Calculated properties

tetragonal ordered LiAl₀.₂₅Ga₀.₇₅Se₂ [I4̄m2, no. 119] was studied in DFT-PBEsol (remark: doubtful), where its m_h* (harmonic average over directions) equals 0.687 mₑ. Within DFT-PBEsol, monoclinic LiN₃ [C2/m, no. 12] (remark: doubtful) is found to have a m_h* (harmonic average over directions) of 1.934 mₑ. Within DFT-PBEsol, In3AlP2As2 [Cmm2] is found to have a m_h* (harmonic average over directions) of 0.136 mₑ. A 2D sheet of monoclinic ordered Sn₀.₅Ge₀.₅Se [P2₁/c, no. 14] (number of layers: 1) was studied in r2SCAN+rVV10, where its m_h* (harmonic average over directions) equals 0.242 mₑ. Within MS1, monoclinic SrAgSbSe₃ [P2₁/m, no. 11] is found to have a m_h* (harmonic average over directions) of 0.859 mₑ. trigonal Mg₂PbS₃ [P3̄m1, no. 164] was studied in r2SCAN+D3(BJ), where its m_h* (harmonic average over directions) equals 0.427 mₑ. Within rVV10, a 2D sheet of monoclinic WSTe [Pm, no. 6] (2-layer) (remark: doubtful) is found to have a m_h* (harmonic average over directions) of 1.809 mₑ. Within DFT (LDA), a 2D sheet of monoclinic ordered W₀.₈Mo₀.₂S₁.₂Te₀.₈ [Cm, no. 8] (2-layer) is found to have a m_h* (harmonic average over directions) of 1.941 mₑ.